Simulation summary

SbVS4 (C2/m), nanosheet, 1 layer; HSE06+D3(BJ) (remark: doubtful: it includes the strain energy of another functional's geometry); energy of formation: -0.65 eV/atom
MnGa3 (P4_2/mnm); MACE-MPA-0 (machine-learned potential); elastic constant C44: 57.97 GPa; Poisson's ratio (Hill average): 0.279; longitudinal speed of sound in a polycrystal: 4.681 km/s; transverse speed of sound in a polycrystal: 2.591 km/s; elastic Debye temperature: 336.2 K
InGaNAs(110) slab (Pmc2_1), 16.4 Å film; HISS+SOC; calculated band gap: 1.27 eV
VMoNi8 (P4/m); r2SCAN; volume: 11.1 Å³/atom